First-principles data

We ran r²SCAN with spin–orbit coupling on Ta4Pd3Te16 (C2/m) (r2SCAN structure, axes b < c < a) (remark: without dispersion, so weakly bound layers or chains may lie too far apart) and found that its mean Fermi velocity is 3.06 ×10⁵ m/s.